Calculated properties

At the r2SCAN level, hexagonal Sc3Pd2PtIn3 (P-62m, hexagonal) shows a R at λ = 450 nm of 46 %, a R at λ = 550 nm of 55 %, a R at λ = 633 nm of 61 % and a R at λ = 650 nm of 60 %.
At the r2SCAN level, tetragonal Y2Pd4ZnSi3 (P-4m2, tetragonal) shows a R at λ = 450 nm of 41 %, a R at λ = 550 nm of 51 %, a R at λ = 633 nm of 54 % and a R at λ = 650 nm of 57 %.